According to rev-vdW-DF2, an ordered monolayer of the carboxylic acid C12H24O2 (R-COOH → RCOO* + H*, R = undecyl, H* on a surface anion) on clean monoclinic ZrO₂(1̄11) (remark: this kind of calculation missed its lab check) has a molecular surface concentration (2.25 or 4.51, whichever has the lower energy per molecule) of 2.25 molecules/nm².

At the optB88-vdW on rev-vdW-DF2 geometries level, an ordered monolayer of the alcohol C10H5F17O (R-OH → RO* + ½ H2, R = 1H,1H,2H,2H-perfluorodecyl) on adsorbate-free Cu(111) surface (remark: this kind of calculation missed its lab check) shows a surface density that minimises the energy per adsorbed molecule (2.6, 3.04 and 3.64 compared) of 3.04 molecules/nm².

According to rev-vdW-DF2, an ordered monolayer of the phosphonic acid C18H39O3P (R-PO(OH)2 → RPO3H* + ½ H2, R = octadecyl) on adsorbate-free Pd(111) surface (remark: this kind of calculation missed its lab check; r2SCAN+rVV10's magnetism here may be an artefact; at one density or more, without spin, though the layer may be magnetic) has a surface density that minimises the energy per adsorbed molecule (3.81, 4.36 and 5.09 compared) of 3.81 molecules/nm².

At the optB88-vdW on rev-vdW-DF2 geometries level, an ordered monolayer of the phosphonic acid C4H11O3P (R-PO(OH)2 → RPO3* + H2, R = butyl) on adsorbate-free Al(111) surface (remark: this kind of calculation missed its lab check; at one density or more, the molecules pull a cation off the surface, and may etch it) shows a surface density that minimises the energy per adsorbed molecule (3.63, 4.15 and 4.84 compared) of 4.84 molecules/nm².